DFT results

When Ga$_2$Al$_2$PNSb$_2$ (space group P2, #3) is calculated with DFT (PBEsol) (remark: doubtful: the cell and its end members may not have kept one structure), the energy of mixing ΔE$_{mix}$ (reference states: GaAlPSb and GaAlNSb, both in space group P2221) is 37.71 meV/atom.